Calculated properties

BN (space group F-43m), nickel dopant on a boron site, charge state -1, S = 1, approximately Cs symmetry
functional: r2SCAN on HSE06 geometries
N↑ − N↓ summed over all B atoms: 0.04 electrons
N↑ − N↓ summed over all N atoms: 0.53 electrons
N↑ − N↓ summed over all Ni atoms: 1.43 electrons

4H-SiC, defect pair of a boron dopant on a silicon site and a magnesium dopant on a silicon site, 4H host, spin-3/2 pair with charge 0 on two quasi-cubic silicon sites, roughly C1 symmetry
functional: DD-PBE0 on HSE06 geometries
remark: the ground state is unsure
N↑ − N↓ summed over all B atoms: 0.01 electrons
N↑ − N↓ summed over all C atoms: 2.71 electrons
N↑ − N↓ summed over all Mg atoms: 0.15 electrons
N↑ − N↓ summed over all Si atoms: 0.13 electrons